Q: What does DFT-r2SCAN give for the La₂Fe₂O₃S₂ (100) surface (I4/mmm) (film 5.9 angstroms in thickness)?
A: The work function is 3.2 eV.

Q: What does DFT-PBEsol give for Al₅As₂Sb₃ (Cm)?
A: The electron effective mass is 0.36 m₀.

Task: estimate the MS1 result for CsLiHgF₆ (P312) (remark: doubtful: the cells may differ in a second way, such as a distortion that only some of them made, so their differences needn't come from the stated change).
Answer: mean density of states in a window of roughly ±0.4 eV centred on EF 0.603 states/eV per atom

Task: estimate the DFT-r2SCAN result for a Co-for-Ni substitution in Ti₄Pt₃NiGe₄ (R3m) (substitution level 1/4).
Answer: a 4.147 Å, unit-cell parameter c 40.79 Å, average nearest-neighbor distance at the 8-coordinate dopant site 2.455 Å and relative change in mean atomic volume -0.052 %

Q: What does DFT-HSE06 give for the Ta₂VFe (110) surface (P4/mmm) (film 8.7 angstroms in thickness)?
A: The mean density of states in a window of roughly ±0.2 eV centred on EF is 0.640 states/eV per atom, the degree of spin polarisation around EF is -9.67 % and the maximum site-projected spin moment is 2.275 Bohr magnetons.

Task: estimate the PET-MAD-S 1.6 (machine-learned potential) result for a neutral C interstitial in Ba2PtCuSb2 (P-6m2) (24-atom cell, from the pure elements).
Answer: E_f 3.2 eV

Q: What does HSEsol give for the CaIrIn₄ (001) surface (Pmma) (film 22.3 angstroms in thickness)?
A: The mean density of states in a window of roughly ±0.2 eV centred on EF is 0.345 states/eV per atom.

Q: What does r²SCAN+D3(BJ) give for W₄MoS₁₀ (R3m)?
A: The a is 3.170 Å and the unit-cell parameter c is 92.77 Å.

Task: estimate the DFT-r2SCAN result for MnFe₅CoNi₅ (P4mm) (remark: doubtful: it relaxed to a cell whose proportions differ from the given one's by over 8%).
Answer: formation energy -0.1 eV/atom

Task: estimate the DFT-PBEsol result for a thin (001)-oriented layer of LiCaAs (approximately 8 Å thick, with Cd on the outermost Ca sites).
Answer: average distance from each atom to its closest neighbor 2.655 Å, distance between the outermost atomic planes 5.501 Å and nearest-neighbour separation between a substitutional atom and the host film 2.647 Å

Task: estimate the AM05 result for neutral S on the Hg site in BeCdHgS₃ (P3m1) (supercell of 24 atoms).
Answer: net spin magnetisation per cell 2 Bohr magnetons and maximum site-projected spin moment 0.443 Bohr magnetons

Q: What does DFT-PBEsol give for Ba₂YSnO₆ (Fm3̄m)?
A: The bulk modulus is 127 GPa.

Task: estimate the DFT-HSE06 result for the TiNb₁₀ (001) surface (C2/m) (film 12.3 angstroms in thickness).
Answer: calculated band-gap energy 0.0 eV

Task: estimate the DFT-PBEsol result for an O-for-F substitution (site 2 of 2) in LiVF₆ (C2/m) (4.17% O-doped).
Answer: a 9.222 Å, cell length b 5.399 Å, unit-cell parameter c 5.346 Å, d_avg (doped site to nearest atom) 1.780 Å and relative change in mean atomic volume 0.628 %

Q: What does DFT-PBEsol give for a neutral vacant H site (2-fold site) in Rb₂CrH₅ (P4/mmm) (supercell of 32 atoms) (remark: not the ground state)?
A: The calculated widest band gap in the vicinity of the Fermi level is 0.655 eV and the calculated HOMO-LUMO energy gap ΔEHL is 0.655 eV.

Q: What does r²SCANh give for Na₃AsS₄ (Pmn2₁)?
A: The calculated band-gap energy is 3.4 eV.

Q: What does DFT-PBEsol give for a neutral vacant C site (next to 4 Si) in Ge₅Si₉C₂ (Pm) (supercell of 32 atoms)?
A: The calculated HOMO-LUMO energy gap ΔEHL is 0.000 eV.

Task: estimate the DFT-PBEsol result for HfCo4Ge6 (I-42m).
Answer: volume 14 A^3/atom

Q: What does DFT-r2SCAN give for a neutral Ba vacancy in NaBaAgSnS4 (I-4) (32-atom cell, from the pure elements)?
A: The E_f is 6.5 eV.

Task: estimate the DFT-HSE06 result for neutral Zn on the Ir site in MgIrZn₂O₆ (R3) (supercell of 40 atoms).
Answer: mean density of states in a window of roughly ±0.4 eV centred on EF 0.292 states/eV per atom

Task: estimate the DFT-PBEsol result for Ca6AgGa5 (Cmmm).
Answer: volume 24 A^3/atom

Task: estimate the DFT-PBEsol result for neutral Mo on the Y site (site 1 of 2) in Y₂SiMoO₈ (C2) (24-atom supercell, referenced to the pure elements) (remark: doubtful: it relaxed to a cell whose proportions differ from the given one's by over 8%).
Answer: E_f 7.1 eV

Q: What does DFT-r2SCAN give for a Ti-for-Sc substitution (next to 2 As, 3 Sb and 1 Te) in Sc₄Sb₂AsTe (P2/m) (substitution level 1/16)?
A: The mean density of states in a window of roughly ±0.4 eV centred on EF is 0.364 states/eV per atom, the degree of spin polarisation around EF is 8.74 %, the net spin magnetisation per cell is 1.264 Bohr magnetons and the maximum site-projected spin moment is 1.128 Bohr magnetons.

Task: estimate the MS0 result for Sc substituting for Y in Y2Co3Ge (R-3m) (1 in 8) (remark: doubtful: it includes the strain energy of another functional's geometry).
Answer: ΔE_sub -0.4 eV

Q: What does DFT-HSE06 give for RuNi₂Pt₂Pd (I4̄m2)?
A: The calculated band-gap energy is 0.0 eV.

Q: What does DFT-PBEsol give for the TiNbWAl (110) surface (F4̄3m) (film 4.5 angstroms in thickness)?
A: The work function is 4.3 eV.

Q: What does HSE12s give for Pt₂PdTe₆ (P3̄1m)?
A: The mean density of states in a window of roughly ±0.2 eV centred on EF is 0.283 states/eV per atom.

Task: estimate the DFT-r2SCAN result for the (001) surface of RhAsTe (P213) (15.4 Å film).
Answer: surface formation energy 0.9 J m⁻²

Task: estimate the optB88-vdW result for the Hf₂TaC₂N (112̄0) surface (P3m1) (film 8.0 angstroms in thickness).
Answer: mean density of states in a window of roughly ±0.2 eV centred on EF 0.423 states/eV per atom

Task: estimate the DFT-PBEsol result for a neutral Nb vacancy in Zr2NbCN2 (I4/mmm) (30-atom cell).
Answer: mean density of states in a window of roughly ±0.4 eV centred on EF 0.236 states/eV per atom

Q: What does HLE17 give for Mg₂Au₃Ag₄ (C2/m)?
A: The calculated band-gap energy is 0.0 eV.

Task: estimate the PBEsol+DMFT result for a S-for-O substitution (site 2 of 2) in Mg₅VO₆ (C2/m) (substitution level 1/18).
Answer: largest long-lived d-shell local moment in the paramagnetic state 2.928 Bohr magnetons and maximum short-time (τ = 0) d-shell moment 2.997 Bohr magnetons